Within r2SCAN+rVV10, monoclinic C8H6N2O (#14) is found to have an average volume per atom of 9.3 Å³ per atom.
tetragonal Fr2CuF6 (#139) was studied in r2SCAN shifted to the HSE06 gap, where its long-wavelength limit of the optical refractive index n∞ equals 1.65, its ion-clamped dielectric constant equals 2.73, its RI at 589 nm equals 1.80, its Δn (long-wavelength limit) equals 0.016, its refractive-index anisotropy at 589 nm equals 0.062 and its energy at which direct absorption first reaches 1 per micrometre equals 2.10 eV.
Within r2SCAN+rVV10 shifted to the HSE06 gap, Sn2GeTe3 (Pm) is found to have a calculated absorption edge offset above Eg of 0.27 eV, an energy at which direct absorption first reaches 10 per micrometre of 0.94 eV, an absorption coefficient at 589 nm from direct transitions of 120 per μm and a theoretical maximum power conversion efficiency of a 0.5 μm thick solar cell from direct absorption of 4.0 %.
cubic HfTiMoPt (#216) was studied in DFT (r2SCAN), where its CIE L* equals 79, its redness (a*) equals 5, its b* (CIELAB color) equals -7 and its CIELAB chroma C* equals 9.
tetragonal Ru2AuGa3 (#123) was studied in DFT (r2SCAN), where its average volume per atom equals 14.4 Å³ per atom.
monoclinic La2Zr3Sn4 (#14) was studied in DFT (r2SCAN), where its La magnetic moment equals 0.09 μ_B.
tetragonal Ce3Mn2P2N3 (#139) was studied in hybrid DFT (HSE06), where its calculated band gap equals 0.00 eV.
orthorhombic Zr4RhPd (#65) was studied in DFT (r2SCAN), where its bulk elastic modulus equals 136 GPa.